First-principles data

Zr5N5O2 in C2/m
functional: MGGAC
density of states N(E) averaged over approximately EF ± 0.4 eV: 0.113 states/eV per atom